First-principles data

When the elementary step CH3CH2NHCH3* + * → CH3CHNHCH3* + H* on Ru(0001) is calculated with harmonic transition-state theory on rev-vdW-DF2 (remark: this method missed its lab check on barriers), the log10 of the rate constant of the forward reaction in s⁻¹ at 200 °C is 8.3, the log10 of the rate constant of the forward reaction in s⁻¹ at 300 °C is 9.1, the log10 of the rate constant of the forward reaction in s⁻¹ at 400 °C is 9.7, the log10 kb (s⁻¹ per site, unit coverages) at 300 °C is 5.3 and the log10 γ at 300 °C, γ = reaction probability per gas-surface collision is 0.0.
When the reaction CH3NH* → CH2NH* + H* on Rh(111) is calculated with harmonic transition-state theory on rev-vdW-DF2 (remark: this method missed its lab check on barriers), the log10 of the rate constant of the forward reaction in s⁻¹ at 200 °C is 7.9, the log10 of the rate constant of the forward reaction in s⁻¹ at 300 °C is 8.7, the log10 of the rate constant of the forward reaction in s⁻¹ at 400 °C is 9.3 and the log10 kb (s⁻¹ per site, unit coverages) at 300 °C is 6.7.
When the reaction Al(CH2CHCH2)(N(CH3)2)2* → Al(N(CH3)2)2* + CH2CHCH2* on Al/Rh-terminated RhAl(110) is calculated with harmonic transition-state theory on RPBE//rev-vdW-DF2, the log10 of the rate constant of the forward reaction in s⁻¹ at 200 °C is 6.9, the log10 of the rate constant of the forward reaction in s⁻¹ at 300 °C is 8.0, the log10 of the rate constant of the forward reaction in s⁻¹ at 400 °C is 8.9, the log10 kb (s⁻¹ per site, unit coverages) at 300 °C is 2.8 and the log10 γ at 300 °C, γ = reaction probability per gas-surface collision is -4.8.
When the reaction IrF6* + SiCl3* → IrF5* + SiCl3F* on Si-terminated IrSi(011) (axes b < a < c) is calculated with harmonic transition-state theory on optB88-vdW//rev-vdW-DF2 (remark: the same calculation in rev-vdW-DF2 missed its lab check on barriers; only an estimate, as no saddle converged; further bonds break past the saddle), the log10 of the forward rate coefficient in s⁻¹ per surface site at 200 °C, for unit coverages of the reactants is 10.4, the log10 of the forward rate coefficient in s⁻¹ per surface site at 300 °C, for unit coverages of the reactants is 10.7, the log10 of the forward rate coefficient in s⁻¹ per surface site at 400 °C, for unit coverages of the reactants is 10.8 and the log10 kb (s⁻¹ per site, unit coverages) at 300 °C is -0.4.